{"compound": "Ru(0001) with a quarter monolayer of atomic oxygen adsorbed at hcp hollows in a (2×2) arrangement", "system": "N atom (in C3H9AlN; bonded to 3 C and Al) of reacted AlH3(NMe3) (split into C3H11AlN (on O and Ru) and H (on Ru)), surface coverage 0.99 nm⁻²", "method": "r2SCAN on r2SCAN+rVV10 geometries", "remark": "other products may be lower; the hole is probably overscreened in this small cell", "final-state Bader charge of N, including the core-hole charge [e]": -1.21, "adsorbate Bader electron gain in the core-hole state (overstates charge transfer)": 0.33}
{"compound": "wurtzite GaN", "space_group": "P63mc", "system": "Au on Ga's site, charge -2, atom: N with 3 Ga at 1.87 Å and 1 Au at 2.31 Å, 2.3 Å from the defect", "method": "r²SCAN", "N Bader charge q (ground state) [e]": -1.54, "defect-induced change in the Bader charge on nitrogen [e]": 0.07}
{"compound": "Zr", "space_group": "P63/mmc", "system": "N at an interstitial site, lowest-energy site, N coordinated by 6 Zr", "method": "r²SCAN", "partial charge on nitrogen from Bader analysis [e]": -1.94, "nitrogen atomic volume V from Bader partitioning [Å3]": 11.7}
{"compound": "beta-Si3N4", "space_group": "P63/m", "system": "C atom occupying a Si lattice site, charge 0, atom: N with 1 C at 1.52 Å and 2 Si at 1.76 to 1.77 Å, 1.5 Å from the defect", "method": "r²SCAN", "N Bader charge q (ground state) [e]": -1.82, "defect-induced change in the Bader charge on nitrogen [e]": 0.49}
{"compound": "pristine am-InGaZnO4 surface", "system": "N atom (bonded to 2 C and Zr, and to Ga of the surface) of intact adsorbed ZrCp(NMe2)3, surface coverage 0.86 nm⁻²", "method": "r2SCAN on r2SCAN+rVV10 geometries", "remark": "one small patch, and a learned potential made the glass; at best metastable, as a reacted form is lower", "ground-state q_Bader(N) [e]": -1.26, "final-state Bader charge of N, including the core-hole charge [e]": -1.20, "adsorbate Bader electron gain in the core-hole state (overstates charge transfer)": 0.24}
{"compound": "wurtzite AlN", "space_group": "P63mc", "system": "Sn on Al's site, charge -1, atom: N with 3 Al at 1.84 to 1.87 Å and 1 Sn at 2.16 Å, 2.2 Å from the defect", "method": "r²SCAN", "N Bader charge q (ground state) [e]": -2.20, "defect-induced change in the Bader charge on nitrogen [e]": 0.20}
{"compound": "intermetallic NiAl", "space_group": "Pm-3m", "system": "diffusion of interstitial N, rate-limiting transition state for 3D diffusion, N with 2 Al and 2 Ni neighbors", "method": "r²SCAN", "partial charge on nitrogen from Bader analysis [e]": -1.85, "nitrogen atomic volume V from Bader partitioning [Å3]": 11.1}
{"compound": "gaseous disilazane", "system": "N atom (bonded to H and 2 Si), free molecule", "method": "r2SCAN on r2SCAN+rVV10 geometries", "ground-state q_Bader(N) [e]": -1.97, "final-state Bader charge of N, including the core-hole charge [e]": -1.54}